First-principles data

We ran rev-vdW-DF2 on the band of the O-H stretch of OH bonded to Si (one mode per cell) at the reacting site before the step O-SiMe3* + ZnEt2 → O-ZnEt* + SiMe3Et (earlier: SiMe3(NMe2) binds at O-H and loses NMe2 as HNMe2) on α-cristobalite SiO2(101) with 4.9 single silanols per nm² (1.6 nm² cell) (remark: such values missed their lab check in r2SCAN+rVV10) and found that its harmonic wavenumber is 3653 cm^-1.